Simulation summary

TS of the ligand exchange NiCl$_{2}$(g) + SiH$_{2}$Cl$_{2}$(g) → NiHCl(g) + SiHCl$_{3}$(g), triplet path, step 2 of 2 by ωB97X-D3(BJ) => excess of spin-up over spin-down electrons on the first reactant's atoms 1.82
CoCl$_{2}$···Si$_{2}$H$_{6}$ precursor complex on the gas-phase silylation pathway to Co(SiH$_{3}$)Cl + SiH$_{3}$Cl, quartet by ωB97X-D3(BJ) => excess of spin-up over spin-down electrons on the first reactant's atoms 2.88